First-principles data

Within r2SCAN on HSE06 geometries, F on O's site next to W on Hf's site in HfZrO4 (Pc) (polar orthorhombic phase, Hf and Zr in alternate (001) planes, charge -1, spin 1, on the O site with 2 Hf and 1 Zr at a mean 2.11 Å, about C1 symmetry, nucleus: Hf with 7 O at 2.06 to 2.21 Å, 3.18 Å from the atom with the most spin) (remark: hardly checked against measurements for such a metal; the isotropic part lacks core polarization) is found to have an isotropic component of the ¹⁷⁷Hf hyperfine tensor of 0.78 MHz and an axial part (A∥ − A_iso)/2 of the ¹⁷⁷Hf hyperfine tensor of 0.56 MHz.

Within r2SCAN on HSE06 geometries, substitutional zirconium on the hafnium site adjacent to substitutional sulfur on the oxygen site in baddeleyite-type HfO2 (charge -1, spin 1/2, on the O site with 3 Hf at a mean 2.08 Å, about C1 symmetry, nucleus: Hf with 7 O at 2.05 to 2.25 Å, 3.49 Å from the atom with the most spin) (remark: hardly checked against measurements for such a metal; the isotropic part lacks core polarization) is found to have an isotropic component of the ¹⁷⁷Hf hyperfine tensor of 4.21 MHz and an axial part (A∥ − A_iso)/2 of the ¹⁷⁷Hf hyperfine tensor of -0.30 MHz.

F on O's site next to N on O's site in HfSiO4 (I41/amd) (charge +1, spin 1/2, about Cs symmetry, nucleus: Hf with 6 O at 2.03 to 2.23 Å, 1 N at 2.28 Å and 1 F at 2.31 Å, 2.28 Å from the atom with the most spin) was studied in PBEsol on HSE06 geometries (remark: the isotropic part lacks core polarization), where its isotropic component of the ¹⁷⁷Hf hyperfine tensor equals -14.3 MHz and its axial part (A∥ − A_iso)/2 of the ¹⁷⁷Hf hyperfine tensor equals -0.62 MHz.

Substitutional zirconium on the aluminum site adjacent to substitutional hafnium on the aluminum site in AlN (charge 0, spin 1, about Cs symmetry, nucleus: Hf with 5 N at 2.05 to 2.88 Å, part of the defect, 2.84 Å from the atom with the most spin) was studied in r2SCAN on HSE06 geometries (remark: hardly checked against measurements for such a metal; the ground state is unsure; the orbital term is left out, and may be large; the isotropic part lacks core polarization), where its isotropic component of the ¹⁷⁷Hf hyperfine tensor equals 18.9 MHz and its axial part (A∥ − A_iso)/2 of the ¹⁷⁷Hf hyperfine tensor equals -5.74 MHz.

Hf on Al's site next to Si on Al's site in θ-Al2O3 (C2/m) (charge -1, spin 1/2, on the Al site with 4 O at a mean 1.77 Å and the Al site with 6 O at a mean 1.93 Å, about Cs symmetry, nucleus: Hf with 6 O at 2.03 to 2.35 Å, part of the defect and with the most spin) was studied in DFT-HSE06 (remark: hardly checked against measurements for such a metal; the orbital term is left out, and may be large; the isotropic part lacks core polarization), where its isotropic component of the ¹⁷⁷Hf hyperfine tensor equals 55.0 MHz and its axial part (A∥ − A_iso)/2 of the ¹⁷⁷Hf hyperfine tensor equals 11.7 MHz.